First-principles data

[PET-OMat-S (machine-learned potential)] In2CoHf6 in No. 189: K0 = 103 GPa